First-principles data

SrMgGe [Pnma] by PET-OMAD-S (machine-learned potential) -> formation energy -0.6 eV/atom